At the DFT (r2SCAN) level, Hf3Nb2Pt in #65 (with the lattice vectors of Ta3Nb2Pt) shows a density of states within about 0.2 eV of the Fermi energy of 1.038 states/eV per atom. At the DFT (PBEsol) level, hexagonal WC in P-6m2 (-1.2% uniaxial strain along [1-100]) shows a density of states within about 0.2 eV of the Fermi energy of 0.143 states/eV per atom, an E_strained − E_unstrained of 2.940 meV atom⁻¹ and a uniaxial stress σ (positive in tension) of -7.292 GPa. According to DFT-LDA, Fe2S3 in #167 has a density of states within about 0.2 eV of the Fermi energy of 0.646 states/eV per atom. According to MGGAC, W4Ru2CoCu in #38 (+2% uniaxial deformation along [001]) has a density of states within about 0.2 eV of the Fermi energy of 0.624 states/eV per atom. At the DFT-LDA level, Ca2CrO4 in I4/mmm (+4.5% shear strain between [110] and [001]) shows a density of states within about 0.2 eV of the Fermi energy of 0.332 states/eV per atom, a spin polarization near the Fermi level of 85.01 % and a maximum local spin moment of 1.584 μ_B. At the r2SCAN+SOC level, Sn2PbBi2 in #139 (with the lattice vectors of Sn2HgBi2) (remark: doubtful) shows a density of states within about 0.2 eV of the Fermi energy of 0.473 states/eV per atom. According to DFT (PBEsol), CoPd5 in #65 (at p = 7.5 GPa) has a density of states within about 0.2 eV of the Fermi energy of 1.374 states/eV per atom, a spin polarization near the Fermi level of -51.36 % and a maximum local spin moment of 2.073 μ_B. At the TM level, VPSe in Immm (+2.25% biaxial strain in the (001) plane) shows a density of states within about 0.2 eV of the Fermi energy of 0.519 states/eV per atom, a spin polarization near the Fermi level of 49.13 % and a maximum local spin moment of 0.785 μ_B. According to DFT-LDA, Ca3PdGa3Ge2 in P-62m (+3% biaxial strain in the (0001) plane) has a density of states within about 0.2 eV of the Fermi energy of 0.321 states/eV per atom. According to optB86b-vdW, TiRu in #74 has a density of states within about 0.2 eV of the Fermi energy of 0.791 states/eV per atom and a mean Fermi speed of 3.925 10⁵ m/s. At the DFT (r2SCAN) level, HfPtNi4 in #216 (+2.25% shear deformation between [001] and [110]) shows a density of states within about 0.2 eV of the Fermi energy of 0.904 states/eV per atom, an E_strained − E_unstrained of 2.160 meV atom⁻¹ and a shear stress of 2.499 GPa. At the hybrid DFT (HSE06) level, Nb2Al in #139 shows a density of states within about 0.2 eV of the Fermi energy of 0.859 states/eV per atom, a mean Fermi speed of 3.174 10⁵ m/s, a Hill-averaged shear modulus GH of 26.88 GPa, a Hill-averaged Young's modulus of 76.11 GPa, a C11 of 201.2 GPa and a C12 of 185.2 GPa. At the r2SCAN-L level, Nb2SnTe6 in C2/m shows a density of states within about 0.2 eV of the Fermi energy of 0.511 states/eV per atom. At the PBEsol+SOC level, PtPd3Ni4 in #139 shows a density of states within about 0.2 eV of the Fermi energy of 1.584 states/eV per atom, a maximum local spin moment of 0.723 μ_B and a maximum on-site orbital magnetic moment (absolute value) of 0.102 μ_B. According to DFT (r2SCAN), CuAlOTe in #129 has a density of states within about 0.2 eV of the Fermi energy of 0.399 states/eV per atom. According to DFT (PBEsol), ZrTaPt8 in Cmmm (remark: doubtful: the k-mesh, or the interpolation on it, may be too coarse) has a density of states within about 0.2 eV of the Fermi energy of 1.174 states/eV per atom. According to DFT (PBEsol), Ni2AuAl in #216 has a density of states within about 0.2 eV of the Fermi energy of 0.600 states/eV per atom and a mean Fermi speed of 5.374 10⁵ m/s. At the DFT-LDA level, Ba2PtCu in #160 ((0001) biaxial strain, ε = -2.25%) shows a density of states within about 0.2 eV of the Fermi energy of 0.987 states/eV per atom, a mean Fermi speed of 2.699 10⁵ m/s, an E_strained − E_unstrained of 8.962 meV atom⁻¹ and a half-trace of the in-plane stress tensor (compression negative) of -1.922 GPa. At the DFT-LDA level, RhIn in #12 shows a density of states within about 0.2 eV of the Fermi energy of 0.560 states/eV per atom and a mean Fermi speed of 4.928 10⁵ m/s. At the DFT (PBEsol) level, AgCu7 in #166 shows a density of states within about 0.2 eV of the Fermi energy of 0.293 states/eV per atom. According to DFT (PBEsol), BaZn2Bi2 in #164 has a density of states within about 0.2 eV of the Fermi energy of 0.088 states/eV per atom. At the DFT-LDA level, Ti3Pd2PtGe2Si in #38 (+1% uniaxial deformation along [001]) shows a density of states within about 0.2 eV of the Fermi energy of 0.545 states/eV per atom. At the MS-PBEl level, Pt5Ni2 in #139 (+1.5% uniaxial deformation along [110]) shows a density of states within about 0.2 eV of the Fermi energy of 1.328 states/eV per atom, a spin polarization near the Fermi level of -6.13 % and a maximum local spin moment of 0.794 μ_B. According to DFT (r2SCAN), body-centered cubic V has a density of states within about 0.2 eV of the Fermi energy of 1.702 states/eV per atom and a mean Fermi speed of 4.092 10⁵ m/s.